DFT results

DFT-HSE06 run on ordered Zr0.625Ti0.375N [P2/m, #10], neutral missing titanium atom (site 1 of 3), 32-atom supercell finished: mean density of states in a window of roughly ±0.4 eV centred on EF = 0.259 states/eV per atom